Sb2Se2Te in R3m, -3% uniaxial strain along [0001] / rVV10 / energy relative to the unstrained cell 3.123 meV/atom / uniaxial stress, positive in tension -1.125 GPa
B1 MgO, -0.8% uniaxial strain parallel to [110] / rigid-ion Morse (force field) / energy relative to the unstrained cell 0.495 meV/atom / uniaxial stress, positive in tension -2.092 GPa
NiAs-type AlAs in P63/mmc, +2.4% biaxial strain in the (0001) plane, other dimensions held / PET-MAD-S 1.6 (machine-learned potential) / energy relative to the unstrained cell 12.85 meV/atom / mean in-plane stress, positive in tension 4.484 GPa
YScIn2N4 in Pmm2, -3% uniaxial strain parallel to [001] / PET-OMat-S+D3(BJ) (machine-learned potential) / energy relative to the unstrained cell 10.62 meV/atom / uniaxial stress, positive in tension -9.025 GPa
AlSiCN in P3m1, (11-20)-plane biaxial strain: -3% / PET-OMAD-S+D3(BJ) (machine-learned potential) / energy relative to the unstrained cell 26.58 meV/atom / mean in-plane stress, positive in tension -13.96 GPa
Na2SnTeO6 in R3, -1% uniaxial strain along [0001] / DFT-r2SCAN / energy relative to the unstrained cell 0.352 meV/atom / uniaxial stress, positive in tension -0.880 GPa
Ga5P4Sb in Imm2, (100)-plane biaxial strain: -0.5% / PET-MAD-S 1.6 (machine-learned potential) / energy relative to the unstrained cell 0.516 meV/atom / mean in-plane stress, positive in tension -0.778 GPa
Ta2CrIr in P4/mmm, -1.2% biaxial strain in the (001) plane / PET-OMAD-S (machine-learned potential) / energy relative to the unstrained cell 3.975 meV/atom / mean in-plane stress, positive in tension -3.227 GPa